Calculations on SnSi7C2 in Cm with DFT-r2SCAN yield a formation energy of 0.24 eV/atom.